Relaxed structures from a DFT study of Cd on Ga's site at the threading mixed (a+c) dislocation in GaN (P63mc)

They can include metastable forms and reference structures, such as a clean host or a free molecule. Learned potentials proposed many of the starting structures, and made any amorphous part.

The defect in the dipole's cell (CdGa335N336, net moment 1 μB), relaxed in r2SCAN:
672
Lattice="19.2073 -19.3712 2.4399 18.9034 19.3712 -3.2153 0 0 10.3674" pbc="T T T"
N 21.715 9.215 -1.774
N 16.98 11.979 -1.837
N 23.345 11.996 -1.791
N 15.551 14.823 -1.765
N 20.184 11.98 -1.745
N 18.759 14.762 -1.637
N 21.937 14.761 -1.627
Ga 28.041 7.454 -1.525
Ga 13.698 10.132 -1.507
Ga 15.303 7.276 -1.361
Ga 26.453 10.165 -1.38
N 20.639 17.535 -1.42
N 17.466 17.565 -1.426
Ga 16.908 10.106 -1.25
Ga 15.373 12.931 -1.271
Ga 26.614 4.726 -1.151
Ga 24.912 7.429 -1.213
Ga 23.304 10.16 -1.18
Ga 24.945 12.917 -1.185
Ga 18.552 7.344 -1.132
Ga 21.757 7.389 -1.087
Ga 20.123 10.13 -1.138
Ga 18.593 12.894 -1.106
Ga 21.786 12.906 -1.081
Ga 23.501 4.656 -0.952
Ga 17.19 15.69 -0.971
Ga 20.331 4.612 -0.916
Ga 20.38 15.671 -0.923
Ga 28.584 2.109 -0.838
Ga 25.433 1.941 -0.724
Ga 19.092 18.45 -0.702
Ga 35.344 0.973 -0.631
Ga 32.215 1.276 -0.64
Ga 19.133 1.823 -0.627
Ga 22.288 1.87 -0.646
Ga 27.299 -0.74 -0.398
N 32.57 4.784 -0.397
Ga 24.195 -0.88 -0.348
N 7.082 4.642 -0.27
Ga 12.848 0.536 -0.123
Ga 34.172 3.787 -0.131
N 10.357 4.574 -0.099
Ga 26.181 -3.63 -0.001
Cd 29.579 -3.392 0.01
Ga 9.883 0.84 0.037
Ga 6.735 0.912 0.046
N 8.865 7.396 -0.046
Ga 3.572 0.919 0.058
N 10.529 10.205 0.129
N 29.548 4.804 0.24
N 12.122 7.319 0.244
Ga 16.787 -3.8 0.313
Ga 5.446 3.696 0.27
Ga 8.656 3.663 0.341
N 31.575 -4.475 0.351
N 13.726 4.401 0.421
N 27.978 7.474 0.415
Ga 7.212 6.47 0.465
N 13.733 10.161 0.464
Ga 11.929 3.572 0.57
N 15.333 7.273 0.611
N 26.407 10.186 0.565
N 12.202 -4.771 0.721
Ga 31.184 4.084 0.679
Ga 10.429 6.411 0.658
N 24.89 7.421 0.733
N 16.924 10.115 0.715
N 15.387 12.955 0.695
Ga 15.398 -6.588 0.827
Ga 31.327 -6.358 0.845
N 26.589 4.692 0.791
N 18.567 7.327 0.831
N 20.119 10.133 0.818
N 23.281 10.168 0.77
N 24.898 12.948 0.764
N 10.644 -7.435 0.876
N 17.125 4.5 0.932
Ga 29.605 6.609 0.863
N 21.759 7.375 0.867
Ga 12.084 9.198 0.899
N 18.583 12.913 0.853
N 21.757 12.928 0.873
N 33.495 -1.681 1.011
N 20.358 4.58 1.044
N 23.517 4.625 0.999
Ga 13.675 6.283 1.038
Ga 28.019 9.276 1.048
N 17.152 15.721 0.99
N 20.336 15.703 1.033
N 28.648 2.006 1.117
Ga 13.714 12.033 1.133
N 7.554 -7.385 1.23
Ga 13.845 -4.063 1.181
N 25.486 1.877 1.237
Ga 15.287 9.161 1.217
Ga 12.277 -6.584 1.327
N 9.228 -4.665 1.264
Ga 33.181 -3.576 1.297
N 35.361 1.02 1.328
N 32.242 1.326 1.301
N 19.162 1.779 1.332
N 22.324 1.834 1.312
Ga 26.501 6.535 1.296
Ga 24.881 9.251 1.334
N 19.048 18.491 1.252
N 30.309 -0.548 1.37
N 16.006 1.637 1.353
Ga 28.19 3.836 1.376
Ga 16.956 6.393 1.415
Ga 18.518 9.193 1.418
Ga 16.948 11.972 1.38
Ga 23.346 11.992 1.443
Ga 15.476 14.789 1.447
Ga 10.694 -9.238 1.488
N 6.166 -4.606 1.497
Ga 20.191 6.448 1.549
Ga 23.371 6.481 1.51
Ga 21.721 9.224 1.457
Ga 20.168 11.974 1.482
N 11.202 -1.985 1.563
N 24.234 -0.924 1.609
N 27.365 -0.856 1.565
Ga 15.594 3.51 1.587
Ga 18.721 14.741 1.585
Ga 21.913 14.746 1.603
N 8.06 -1.849 1.686
N 14.761 -1.366 1.703
N 17.898 -1.058 1.719
N 21.073 -0.965 1.653
Ga 18.806 3.65 1.743
Ga 25.131 3.737 1.66
Ga 9.167 -6.503 1.775
Ga 10.832 -3.823 1.847
N 4.901 -1.831 1.766
Ga 35.149 -0.864 1.751
N 12.83 0.568 1.806
Ga 21.993 3.698 1.758
N 34.142 3.862 1.803
Ga 17.436 17.532 1.797
Ga 20.608 17.512 1.807
N 23.03 -3.71 1.936
Ga 32.118 -0.596 1.856
Ga 27.15 1.043 1.947
N 19.87 -3.751 2.014
N 26.259 -3.676 1.975
N 3.598 0.943 2.013
N 6.759 0.94 2
N 9.897 0.883 1.988
Ga 23.962 0.952 2.023
Ga 30.37 1.501 1.993
N 23.072 -14.725 2.129
Ga 7.771 -3.708 2.135
Ga 17.664 0.829 2.101
Ga 20.799 0.91 2.069
Ga 33.852 2.007 2.115
N 19.903 -14.722 2.191
N 21.624 -6.488 2.185
N 24.821 -6.459 2.167
N 16.768 -3.884 2.249
N 5.472 3.721 2.228
N 21.632 -11.981 2.272
N 24.83 -11.969 2.26
N 23.272 -9.225 2.263
N 26.492 -9.2 2.332
N 28.072 -6.406 2.327
Ga 4.64 -3.691 2.26
Ga 25.87 -1.794 2.342
Ga 29.048 -1.629 2.276
Ga 14.652 0.576 2.25
N 8.687 3.7 2.304
N 16.787 -14.656 2.376
N 18.477 -11.969 2.427
N 20.095 -9.247 2.357
N 18.474 -6.54 2.367
Ga 19.549 -1.885 2.433
Ga 22.709 -1.838 2.37
Ga 12.879 -1.403 2.406
Ga 9.707 -1.003 2.388
N 7.235 6.49 2.425
Ga 19.613 -18.452 2.53
N 29.645 -3.591 2.463
Ga 16.388 -2.037 2.53
Ga 3.353 -0.923 2.497
Ga 6.524 -0.93 2.456
N 11.961 3.597 2.528
N 31.06 3.751 2.495
N 16.938 -9.257 2.613
N 10.465 6.431 2.625
Ga 21.478 -15.684 2.727
N 15.337 -11.936 2.741
Ga 21.489 -4.622 2.683
Ga 24.671 -4.582 2.656
Ga 11.563 1.698 2.721
Ga 2.048 1.846 2.738
Ga 8.386 1.818 2.732
Ga 5.215 1.851 2.718
Ga 18.339 -15.677 2.835
Ga 23.24 -7.369 2.842
N 15.34 -6.561 2.766
N 31.365 -6.328 2.801
Ga 27.926 -4.526 2.812
Ga 32.668 4.679 2.847
N 29.545 6.541 2.8
Ga 20.064 -12.919 2.94
Ga 23.224 -12.908 2.858
Ga 21.698 -10.153 2.938
Ga 24.876 -10.125 2.919
Ga 20.09 -7.41 2.947
Ga 26.444 -7.327 2.903
Ga 18.386 -4.685 2.853
N 12.118 9.196 2.872
N 13.788 -9.24 3.002
N 13.726 -3.78 2.999
Ga 7.101 4.615 2.951
N 13.734 6.296 3.016
N 27.971 9.245 2.989
Ga 18.554 -10.163 3.114
Ga 28.086 -10.114 3.056
Ga 10.36 4.531 3.114
N 13.726 12.059 3.106
Ga 16.94 -12.885 3.17
N 12.204 -11.893 3.184
Ga 16.969 -7.441 3.229
Ga 29.685 -7.282 3.187
N 26.446 6.491 3.239
Ga 8.852 7.382 3.17
N 15.314 9.165 3.188
N 12.215 -6.527 3.267
Ga 15.317 -4.723 3.324
N 33.148 -3.546 3.252
N 28.091 3.742 3.315
N 24.853 9.234 3.28
Ga 10.492 10.198 3.346
N 16.965 11.99 3.347
Ga 15.414 -10.143 3.439
N 10.637 -9.206 3.43
Ga 31.402 -4.442 3.441
N 16.98 6.376 3.38
N 18.53 9.192 3.379
N 21.714 9.215 3.41
N 20.178 11.983 3.439
N 23.343 11.995 3.393
N 15.482 14.836 3.419
N 15.536 3.519 3.527
Ga 29.692 4.745 3.481
N 20.18 6.426 3.506
N 23.336 6.45 3.46
Ga 12.08 7.296 3.453
N 18.739 14.765 3.546
Ga 13.831 -12.801 3.579
N 25.063 3.686 3.605
N 21.93 14.762 3.557
Ga 13.84 -7.445 3.663
N 9.106 -6.462 3.718
N 35.11 -0.822 3.705
N 18.764 3.62 3.7
N 21.941 3.656 3.711
Ga 13.759 4.415 3.655
Ga 28.041 7.45 3.659
Ga 13.685 10.153 3.667
N 10.736 -3.739 3.782
N 32.088 -0.581 3.793
Ga 15.299 7.283 3.82
Ga 26.453 10.164 3.804
N 20.633 17.535 3.764
N 17.452 17.568 3.756
Ga 12.266 -10.107 3.857
N 27.074 0.984 3.901
N 30.284 1.346 3.921
Ga 16.902 10.112 3.932
Ga 15.353 12.942 3.911
Ga 12.351 -4.728 3.967
N 20.743 0.861 4.022
N 23.893 0.899 3.977
Ga 26.615 4.719 4.033
Ga 24.913 7.426 3.971
Ga 20.121 10.131 4.045
Ga 23.304 10.159 4.003
Ga 24.944 12.916 3.999
Ga 10.71 -7.416 4.12
N 7.704 -3.659 4.081
N 17.614 0.787 4.051
N 33.841 2.087 4.063
Ga 17.082 4.551 4.144
Ga 18.55 7.346 4.051
Ga 21.758 7.388 4.096
Ga 18.585 12.896 4.077
Ga 21.783 12.907 4.103
N 4.586 -3.652 4.211
N 28.956 -1.772 4.233
Ga 33.467 -1.742 4.228
N 14.613 0.548 4.183
Ga 23.504 4.65 4.231
Ga 17.163 15.696 4.203
N 22.648 -1.892 4.323
N 25.802 -1.852 4.292
N 12.823 -1.328 4.342
N 9.647 -0.951 4.347
Ga 20.332 4.612 4.267
Ga 20.37 15.671 4.259
N 19.494 -1.94 4.387
N 6.466 -0.883 4.412
Ga 28.586 2.087 4.357
N 19.635 -18.423 4.486
Ga 7.579 -7.385 4.472
Ga 9.257 -4.691 4.508
N 16.384 -2.116 4.48
N 3.301 -0.882 4.451
Ga 32.201 1.254 4.548
Ga 22.291 1.868 4.538
Ga 25.444 1.92 4.459
Ga 19.085 18.449 4.481
N 21.43 -4.666 4.633
N 24.62 -4.624 4.612
Ga 30.313 -0.523 4.633
Ga 35.336 0.97 4.553
Ga 15.983 1.711 4.575
Ga 19.134 1.822 4.556
N 21.496 -15.662 4.681
Ga 6.158 -4.622 4.733
N 11.5 1.783 4.679
N 1.999 1.887 4.692
N 5.17 1.891 4.673
N 8.346 1.866 4.689
N 18.343 -15.646 4.784
N 23.234 -12.892 4.812
N 23.216 -7.389 4.797
N 18.306 -4.744 4.797
N 27.882 -4.566 4.764
Ga 11.149 -2.073 4.797
Ga 24.199 -0.885 4.839
Ga 27.317 -0.798 4.778
N 32.567 4.786 4.783
N 20.056 -12.904 4.89
N 21.683 -10.152 4.889
N 24.881 -10.124 4.876
N 20.043 -7.432 4.894
N 26.445 -7.348 4.868
Ga 8.028 -1.883 4.913
Ga 14.732 -1.285 4.941
Ga 17.876 -0.997 4.941
Ga 21.046 -0.926 4.879
N 7.082 4.643 4.914
N 28.114 -10.11 5.023
Ga 4.871 -1.854 4.994
N 16.91 -12.864 5.111
N 18.518 -10.164 5.058
Ga 12.848 0.536 5.061
Ga 34.166 3.783 5.051
N 10.356 4.575 5.085
N 8.866 7.4 5.138
Ga 18.096 -17.509 5.244
N 16.899 -7.473 5.172
N 29.723 -7.285 5.161
Ga 19.853 -3.711 5.246
Ga 22.995 -3.678 5.16
Ga 26.182 -3.632 5.192
Ga 9.882 0.84 5.22
Ga 3.57 0.919 5.241
Ga 6.734 0.912 5.23
N 15.198 -4.814 5.261
N 10.534 10.218 5.319
Ga 19.953 -14.758 5.426
Ga 23.107 -14.752 5.358
N 15.358 -10.162 5.38
Ga 21.621 -6.462 5.417
Ga 24.797 -6.431 5.398
N 31.327 -4.392 5.389
Ga 29.448 -3.576 5.433
N 29.546 4.81 5.418
N 12.122 7.32 5.428
N 13.762 -12.847 5.519
Ga 21.661 -11.992 5.504
Ga 24.839 -11.978 5.486
Ga 23.275 -9.215 5.493
Ga 16.789 -3.801 5.496
Ga 5.446 3.696 5.454
Ga 8.655 3.664 5.525
Ga 16.857 -14.71 5.617
Ga 20.12 -9.24 5.593
Ga 26.473 -9.192 5.554
N 13.766 -7.48 5.603
Ga 18.494 -6.512 5.608
Ga 28.014 -6.388 5.563
N 13.725 4.401 5.605
Ga 7.212 6.471 5.649
N 27.977 7.478 5.598
N 13.737 10.153 5.64
Ga 18.526 -11.989 5.667
N 26.406 10.187 5.748
N 12.204 -10.137 5.797
Ga 11.928 3.572 5.753
Ga 10.428 6.412 5.842
N 15.333 7.271 5.793
Ga 16.985 -9.269 5.854
N 12.202 -4.772 5.904
Ga 31.184 4.1 5.868
N 24.888 7.424 5.916
N 16.925 10.114 5.897
N 24.899 12.948 5.947
N 15.397 12.958 5.882
Ga 15.4 -11.976 5.982
Ga 15.398 -6.589 6.011
Ga 31.29 -6.283 5.972
N 26.584 4.702 5.973
Ga 29.604 6.613 6.046
N 18.566 7.327 6.014
N 21.757 7.377 6.049
N 20.119 10.134 6.001
N 23.28 10.169 5.953
N 18.587 12.914 6.037
N 10.644 -7.436 6.06
N 17.124 4.5 6.114
Ga 12.084 9.199 6.084
N 21.758 12.929 6.056
Ga 13.845 -9.271 6.245
N 33.466 -1.673 6.194
N 20.355 4.581 6.227
N 23.511 4.631 6.181
Ga 13.675 6.283 6.222
Ga 28.019 9.279 6.232
N 17.178 15.729 6.164
N 20.344 15.705 6.215
N 28.636 2.029 6.303
Ga 13.743 11.999 6.317
Ga 12.272 -11.934 6.427
N 7.553 -7.386 6.414
N 9.227 -4.666 6.448
Ga 13.845 -4.064 6.364
N 25.468 1.897 6.413
Ga 15.292 9.154 6.401
N 19.052 18.493 6.435
Ga 12.277 -6.584 6.511
Ga 33.094 -3.554 6.451
N 30.276 -0.497 6.547
N 35.356 1.02 6.512
N 32.239 1.343 6.484
N 16.004 1.637 6.536
N 19.159 1.78 6.515
N 22.317 1.839 6.494
Ga 26.499 6.541 6.479
Ga 24.881 9.253 6.518
Ga 28.187 3.854 6.558
Ga 16.957 6.391 6.598
Ga 18.52 9.192 6.601
Ga 21.721 9.225 6.64
Ga 16.959 11.968 6.565
Ga 23.347 11.993 6.627
Ga 15.538 14.79 6.637
Ga 10.694 -9.24 6.672
N 6.164 -4.607 6.681
N 11.201 -1.986 6.747
N 27.304 -0.798 6.708
Ga 20.191 6.449 6.733
Ga 23.368 6.485 6.693
Ga 20.171 11.973 6.666
N 21.064 -0.963 6.835
N 24.213 -0.913 6.792
Ga 15.594 3.51 6.77
Ga 25.124 3.749 6.841
Ga 18.737 14.742 6.769
Ga 21.919 14.746 6.787
N 4.899 -1.832 6.949
N 8.059 -1.849 6.87
N 14.759 -1.366 6.886
N 17.894 -1.057 6.902
Ga 35.132 -0.864 6.934
Ga 18.804 3.65 6.926
Ga 21.99 3.701 6.941
Ga 9.167 -6.504 6.958
Ga 10.831 -3.824 7.03
Ga 32.087 -0.583 7.042
N 12.829 0.567 6.99
N 34.143 3.868 6.985
Ga 17.442 17.536 6.983
Ga 20.612 17.513 6.991
N 23.004 -3.708 7.115
N 26.172 -3.657 7.139
Ga 27.124 1.071 7.123
N 18.046 -17.46 7.197
N 19.86 -3.75 7.197
N 3.596 0.942 7.196
N 6.758 0.94 7.184
N 9.897 0.882 7.172
Ga 23.953 0.96 7.205
Ga 30.357 1.501 7.166
N 23.071 -14.725 7.312
Ga 7.77 -3.708 7.318
N 29.322 -3.455 7.305
Ga 17.662 0.829 7.285
Ga 20.795 0.912 7.252
Ga 33.85 2.013 7.295
N 19.901 -14.723 7.375
N 24.83 -11.969 7.444
N 23.27 -9.226 7.447
N 21.62 -6.489 7.369
N 24.815 -6.457 7.356
N 16.765 -3.884 7.433
Ga 4.637 -3.691 7.443
Ga 28.967 -1.583 7.43
Ga 14.65 0.576 7.434
N 5.472 3.72 7.412
N 21.631 -11.982 7.455
N 20.094 -9.249 7.54
N 26.49 -9.198 7.515
N 28.063 -6.401 7.518
Ga 25.852 -1.775 7.523
N 8.687 3.699 7.488
N 16.783 -14.659 7.56
N 18.476 -11.97 7.611
N 18.472 -6.54 7.551
Ga 19.544 -1.884 7.616
Ga 22.697 -1.837 7.552
Ga 12.878 -1.404 7.59
Ga 9.707 -1.004 7.571
Ga 6.523 -0.93 7.64
N 7.236 6.489 7.609
Ga 19.61 -18.453 7.714
Ga 16.386 -2.037 7.713
Ga 3.35 -0.924 7.68
N 11.96 3.596 7.711
N 31.064 3.781 7.678
N 16.938 -9.258 7.796
Ga 24.634 -4.577 7.844
N 10.465 6.43 7.808
Ga 21.477 -15.685 7.911
N 15.336 -11.936 7.924
N 15.339 -6.561 7.949
Ga 21.475 -4.623 7.867
Ga 11.563 1.698 7.904
Ga 2.046 1.846 7.922
Ga 8.386 1.817 7.916
Ga 5.214 1.851 7.902
Ga 18.337 -15.678 8.019
Ga 23.224 -12.908 8.041
Ga 23.237 -7.371 8.027
N 31.391 -6.311 7.971
Ga 18.381 -4.685 8.037
Ga 27.856 -4.476 7.952
Ga 32.674 4.688 8.033
N 29.544 6.55 7.984
Ga 20.063 -12.92 8.124
Ga 21.698 -10.154 8.122
Ga 24.876 -10.125 8.103
Ga 20.087 -7.412 8.131
Ga 26.444 -7.323 8.096
Ga 7.101 4.615 8.135
N 12.121 9.195 8.056
Ga 28.087 -10.107 8.239
N 13.788 -9.239 8.185
N 13.725 -3.779 8.182
N 13.735 6.294 8.2
N 27.971 9.249 8.172
Ga 18.553 -10.164 8.297
Ga 10.36 4.53 8.297
N 13.759 12.02 8.287
Ga 16.939 -12.887 8.353
N 12.204 -11.892 8.368
Ga 16.968 -7.441 8.413
Ga 29.682 -7.258 8.368
N 33.203 -3.532 8.429
N 26.445 6.497 8.423
Ga 8.853 7.382 8.353
N 15.323 9.153 8.371
N 12.215 -6.527 8.451
Ga 15.315 -4.723 8.508
N 28.093 3.763 8.495
N 24.853 9.236 8.464
Ga 10.491 10.202 8.523
Ga 15.414 -10.143 8.622
N 10.637 -9.205 8.613
N 16.983 6.372 8.564
N 23.335 6.455 8.643
Ga 12.08 7.294 8.636
N 18.535 9.188 8.562
N 15.536 3.518 8.71
Ga 29.697 4.756 8.667
N 20.181 6.425 8.69
Ga 13.832 -12.799 8.763
Ga 13.84 -7.445 8.847
Ga 31.675 -4.595 8.814
N 25.057 3.701 8.787
Ga 13.759 4.414 8.839
N 9.107 -6.462 8.901
N 35.116 -0.818 8.888
N 18.764 3.619 8.884
N 21.94 3.659 8.895
Ga 12.267 -10.105 9.041
N 10.736 -3.739 8.966
N 32.081 -0.564 8.978
N 27.05 1.035 9.083
N 30.315 1.426 9.112
Ga 12.35 -4.728 9.15
N 17.613 0.788 9.234
N 20.74 0.863 9.205
N 23.889 0.908 9.162
N 33.855 2.095 9.245
Ga 10.71 -7.416 9.304
N 7.705 -3.658 9.264
N 28.889 -1.513 9.328
Ga 17.083 4.549 9.329
N 4.589 -3.651 9.394
Ga 33.47 -1.714 9.424
N 14.613 0.548 9.367
N 22.643 -1.887 9.506
N 25.8 -1.829 9.483
N 12.823 -1.328 9.526
N 9.648 -0.951 9.531
N 19.492 -1.939 9.571
N 3.303 -0.882 9.634
N 6.467 -0.883 9.595
N 19.632 -18.424 9.669
Ga 7.58 -7.385 9.655
Ga 9.257 -4.691 9.692
N 16.383 -2.116 9.664
N 21.424 -4.665 9.819
N 24.6 -4.614 9.804
Ga 30.293 -0.435 9.81
Ga 15.982 1.711 9.759
N 21.495 -15.662 9.864
Ga 6.16 -4.622 9.917
N 27.779 -4.593 9.897
N 11.5 1.783 9.862
N 2.001 1.888 9.875
N 5.171 1.891 9.856
N 8.347 1.866 9.873
N 18.343 -15.646 9.968
N 23.233 -12.893 9.996
N 23.215 -7.389 9.981
N 18.304 -4.743 9.981
Ga 11.149 -2.073 9.98
N 20.057 -12.904 10.073
N 21.683 -10.153 10.073
N 24.88 -10.127 10.06
N 20.042 -7.432 10.078
N 26.44 -7.359 10.057
Ga 8.029 -1.883 10.096
Ga 14.732 -1.285 10.125
Ga 17.875 -0.996 10.125
Ga 21.043 -0.923 10.063
N 18.518 -10.163 10.242
N 28.115 -10.109 10.206
Ga 4.873 -1.853 10.178
N 16.912 -12.862 10.295
N 29.733 -7.268 10.342
Ga 22.986 -3.673 10.347
Ga 18.094 -17.51 10.426
N 16.9 -7.472 10.355
N 15.198 -4.814 10.445
Ga 19.85 -3.71 10.431
Ga 23.106 -14.753 10.541
Ga 19.953 -14.758 10.609
N 15.359 -10.159 10.563
Ga 21.62 -6.461 10.6
Ga 24.798 -6.427 10.574
N 13.766 -12.839 10.702
Ga 21.661 -11.992 10.688
Ga 24.838 -11.979 10.669
Ga 23.276 -9.215 10.676
Ga 26.471 -9.195 10.737
Ga 28.008 -6.355 10.72
Ga 16.858 -14.708 10.8
Ga 20.12 -9.239 10.777
N 13.766 -7.479 10.787
Ga 18.494 -6.511 10.792
Ga 18.527 -11.988 10.85
N 12.205 -10.133 10.98
Ga 16.986 -9.267 11.038
Ga 15.403 -11.972 11.166
Ga 13.846 -9.269 11.429
Ga 12.274 -11.93 11.61
N 18.052 -17.459 12.38
